First-principles data

At the DFT-r2SCAN level, trigonal SrNbTeO$_6$ [P-31c, No. 163] shows an interband ε2 (0.5 eV) of 0.00, an interband ε2 (0.75 eV) of 0.00, an interband ε2 (1 eV) of 0.00, an interband ε2 (1.25 eV) of 0.00, an interband ε2 (1.5 eV) of 1.6 and an interband ε2 (2 eV) of 4.9. According to DFT-r2SCAN, Y6Pt5Ag [Immm] has an interband ε2 (0.5 eV) of 55, an interband ε2 (0.75 eV) of 18, an interband ε2 (1 eV) of 9.6, an interband ε2 (1.25 eV) of 7.5, an interband ε2 (1.5 eV) of 7.8 and an interband ε2 (2 eV) of 7.8.